an unsupported (111) nanosheet of 5 cation layers taken from the cubic P-43m polymorph of HfO2 (at +3% biaxial strain, bare, held to its symmetry) was studied in r2SCAN+rVV10 (remark: not checked against measurements; keeps its phase only while its symmetry is held), where its surface stress along the 7.38 Å cell edge (tensile positive) equals 5.39 N/m, its transverse surface stress (90° to the 7.38 Å cell axis, tensile > 0) equals 5.39 N/m and its magnitude of the shear component of the surface stress along the 7.38 Å axis equals 0.00 N/m.